a free-standing (110) film of 12 cation layers cut from cubic (Fm-3m) HfO2, bare, held to its symmetry
functional: r2SCAN on r2SCAN+rVV10 geometries
remark: not checked against measurements; keeps its phase only while its symmetry is held
surface energy (mean of both faces): 1.6 J/m²
ΔE_tot w.r.t. the bulk P21/c phase: 539.5 meV per cation
abs. face-to-face vacuum-level offset: 0.00 eV

unsupported 5-cation-layer ZrO2 (111) slab cleaved from the cubic Fm-3m phase, in-plane lattice relaxed, with areas as cut, bare, held to its symmetry
functional: r2SCAN+rVV10
remark: not checked against measurements; keeps its phase only while its symmetry is held
surface energy (mean of both faces): 1.1 J/m²
ΔE_tot w.r.t. the bulk P21/c phase: 457.4 meV per cation
abs. face-to-face vacuum-level offset: 0.00 eV